Calculated properties

YB2C2 in I4/mcm, (101) surface, 10.6 Å film; TASK; theoretical band gap Eg: 0.00 eV; vs lab value: bulk YB2C2 (phase not stated): band gap = 0 eV (a metal, no gap)
Y3NiIn2Ga3 in P-62m; HSE; theoretical band gap Eg: 0.00 eV
tetragonal InNi8 in I4/mmm; GGA-PBEsol; theoretical band gap Eg: 0.00 eV
(110) tetragonal GaZn4Zr5 surface in P4/mmm, 8.7 Å thick film; GGA-PBEsol; theoretical band gap Eg: 0.00 eV
(100) triclinic AlCu5Pt4 surface in P-1, 8.4 Å thick film; HSE; theoretical band gap Eg: 0.00 eV
(010) orthorhombic Pt2Mg5Ba surface in Immm, 8.2 Å thick film; HSE12s; theoretical band gap Eg: 0.00 eV
CsAgBr2 in P4/nmm; PBEsol+D3(BJ); theoretical band gap Eg: 1.59 eV
Zn2Ta3NbN8 in R-3m; GW (G₀W₀@r²SCAN); theoretical band gap Eg: 0.69 eV
(110) tetragonal Au2InSb surface in P4/mmm, 5.6 Å thick film; r²SCAN; theoretical band gap Eg: 0.00 eV
(11-20) rhombohedral AlPdSrBa surface in R3m, 11.0 Å thick film; r²SCAN; theoretical band gap Eg: 0.00 eV
hexagonal ditungsten trinitride (W2N3) in P63/mmc, isolated sheet, 2L; r²SCAN+D3(BJ); theoretical band gap Eg: 0.00 eV
rhombohedral InKBr3 in R3; HSE; theoretical band gap Eg: 2.39 eV
tetragonal BSiGeAs in P-4; WC; theoretical band gap Eg: 0.00 eV
ScGe in I41/amd, (001) surface, 10.0 Å film; AM05; theoretical band gap Eg: 0.00 eV
SrCrNiP2 in I-4m2; optB86b-vdW+SOC; theoretical band gap Eg: 0.00 eV
(010) orthorhombic GaNi2Y2 surface in Immm, 10.6 Å thick film; HSE; theoretical band gap Eg: 0.00 eV
(001) tetragonal CaSr4O5 surface in I4/m, 5.1 Å thick film; N12-SX; theoretical band gap Eg: 3.10 eV
(100) tetragonal Al4RhRu3 surface in I4/mmm, 10.5 Å thick film; HSE; theoretical band gap Eg: 0.00 eV
trigonal Pt2La2SbP in P3m1; r²SCAN+SOC; theoretical band gap Eg: 0.00 eV
CdSe in P42/mnm; WC; theoretical band gap Eg: 0.58 eV; vs lab value: CdSe (hexagonal, point group 6mm): band gap = 1.67 eV (single crystal, 298 K, direct)
(110) orthorhombic Ag2AuPt surface in Pmm2, 6.9 Å thick film; vdW-DF-cx; theoretical band gap Eg: 0.00 eV
(11-20) trigonal Pt2LaSrP2 surface in P-3m1, 6.2 Å thick film; HSE; theoretical band gap Eg: 0.00 eV
tetragonal FeSr2O3Br in P4/nmm; r²SCAN+D3(BJ); theoretical band gap Eg: 0.00 eV
(10-10) trigonal Cu5Ni surface in P-3m1, 6.5 Å thick film; PBEsol+DMFT; theoretical band gap Eg: 0.00 eV